compound	space group	lab value	functional	result
PtTaSi	Pnma, #62	-	DFT-r2SCAN	Fermi-level DOS projected onto Ta 5d orbitals (per eV per Ta atom) 0.82; Fermi-level DOS projected onto Pt 5d orbitals (per eV per Pt atom) 0.35; Fermi-level DOS projected onto Si 3p orbitals (per eV per Si atom) 0.17
Lu2SrF8	C2/m, #12	-	DFT-HSE06	computed direct band gap 9.51 eV; computed Eg^SOC 9.34 eV; computed lowest direct bandgap including spin-orbit interaction 9.48 eV
K3Ce3PuO8	R-3m	-	DFT-HSE06	computed direct band gap 1.97 eV
Ta5Ge3	I4/mcm	band gap = 0 eV (α, metallic, no gap)	DFT-r2SCAN	computed Eg^SOC 0.00 eV
GaKCs2I4	P2/m, #10	-	r2SCAN+rVV10	computed band-gap energy 3.3 eV
GaYTl2Br6	R3, #146	-	r2SCAN+rVV10	energy separation between the two highest valence bands 0.78 eV
CeFe4Sb12	Im-3	-	DFT-r2SCAN	degree of spin polarisation at the Fermi energy 100 %
PtCo3	Imm2, #44	-	DFT-r2SCAN	ΔHf 0.0 eV/atom
InPd5Se2	I4/mmm, #139	-	r2SCAN+rVV10	lightness (L*) 82; CIELAB a* 2; CIE b* 3; CIELAB chroma C* 3
Zn4V2O9	P21	-	DFT-r2SCAN	band gap pressure coefficient -25.3 meV/GPa; computed V(dE_g/dV) 2.75 eV; computed direct band gap deformation potential ∂Eg,dir/∂ln V 2.84 eV; bulk modulus of elasticity 109 GPa
Sc4NSe2S	P2/m, #10	-	DFT-r2SCAN	number of electrons in occupied 3p states per S atom 4.7; centroid of the occupied S 3p PDOS (EF = 0) -5.80 eV
Sr2MnZrO6	Fm-3m	-	r2SCAN+U shifted to the HSE06 gap	energy at which direct absorption first reaches 10 per micrometre 4.07 eV; linear absorption coefficient (direct transitions, 589 nm) 0.00 per μm; ideal solar conversion efficiency of a 0.5 micron thick PV cell without phonon-assisted absorption 0.2 %
Al2Co3B2	Cmmm, #65	-	DFT-r2SCAN	bulk modulus B0 206 GPa
Cu5Sn	Cmmm	-	DFT-r2SCAN	number of electrons in occupied 3d states per Cu atom 9.8; centroid of the occupied Cu 3d PDOS (EF = 0) -3.23 eV; number of electrons in occupied 5s states per Sn atom 1.5; centroid of the occupied Sn 5s PDOS (EF = 0) -8.15 eV; number of electrons in occupied 5p states per Sn atom 3.3; centroid of the occupied Sn 5p PDOS (EF = 0) -4.26 eV
Zn2AgSc2	P4/mbm, #127	-	DFT-r2SCAN	lightness (L*) 76; CIELAB a* 5; CIE b* -8; CIELAB chroma C* 10
HfNi2Te3	P2_1/m, #11	-	r2SCAN+rVV10	ΔHf -0.5 eV/atom